S in P42/mnm, no. 136 was studied in PBEsol+D3(BJ) (remark: doubtful: it relaxed to a cell whose proportions differ from the given one's by over 8%), where its theoretical electronic band gap equals 0.0 eV. In experiments on S (orthorhombic, Fddd), the band gap is 2.6 eV. Zn2CdBeTe4 in Cm, no. 8 was studied in PBEsol, where its theoretical electronic band gap equals 1.4 eV. CuRuHf2 in Fm-3m, no. 225 (+0.8% uniaxial strain along [110]) was studied in r²SCAN+SOC, where its theoretical electronic band gap equals 0.0 eV. MgNaRbO2 in C2/c, no. 15 (+3% biaxial strain in the (001) plane) was studied in PBEsol+D3(BJ), where its theoretical electronic band gap equals 2.7 eV. Within HSE06, Zn2Mg2S3Se in Pm, no. 6 (+0.8% uniaxial strain along [010]) is found to have a theoretical electronic band gap of 3.4 eV. Within MS0, TiPtAl in P63/mmc is found to have a theoretical electronic band gap of 0.0 eV. Within HSE06, BiCaO3 in R3, no. 146 (at 10 GPa) is found to have a theoretical electronic band gap of 3.4 eV. Ga2Se2Te in R3m, no. 160 was studied in rVV10, where its theoretical electronic band gap equals 0.0 eV.